Simulation summary

Ge(110):H with one H on every top-layer Ge atom, after uptake of 4.4 HCl per nm², removal of one surface atom as GeCl4(g), A = 1.36 nm² per surface cell | HSE06//r2SCAN+rVV10 (remark: not checked against measurements; a rebuilt layer, which a real surface needn't reach; an upper bound) | removal energy (at the easiest site found, with any ligands taken from the surface) 1.41 eV